Computed values

Calculations on tetragonal HfTeF2 in P4/mmm with DFT (PBE) yield a calculated energy gap between occupied and unoccupied states of 0.161 eV.
With rev-vdW-DF2, we obtain for a freestanding sheet of rhombohedral BiFeSbTe4 in R3m (1L) an electronic DOS in a window of about ±0.2 eV centered on the Fermi energy of 0.732 states/eV per atom, an electron spin polarization in an energy window around E_F of -54.48 % and a largest atomic spin magnetic moment of 3.088 μ_B.
With revPBE, we obtain for orthorhombic TaSi2C2Sn in Imm2 an electronic DOS in a window of about ±0.4 eV centered on the Fermi energy of 0.356 states/eV per atom.
Calculations on the monoclinic SiGe2N4 (010) surface in P21/m (slab thickness = 7.6 Å) with DFT (PBEsol) yield an E_vac − E_VBM of 5.94 eV.
Calculations on a neutral V(Se) center in hexagonal niobium diselenide in P63/mmc (periodic cell with 24 atoms) with revTPSS (remark: doubtful) yield an electronic DOS in a window of about ±0.4 eV centered on the Fermi energy of 0.551 states/eV per atom.
With DFT (PBE), we obtain for triclinic SnZrZn4SiGeN8 in P1 an average volume per atom of 12.5 Å^3/atom.
With r2SCAN meta-GGA, we obtain for a Cu(Ru) center in hexagonal RuReB4 in P-6m2 (1 of 4 replaced) an electronic DOS in a window of about ±0.4 eV centered on the Fermi energy of 0.195 states/eV per atom.
Calculations on a sheet of HfSSe in P21/m (3 layers) with PBE+D3(BJ) (remark: doubtful: the result may have an error that comes from the set-up or the analysis) yield a CBM effective mass of 0.39 m0.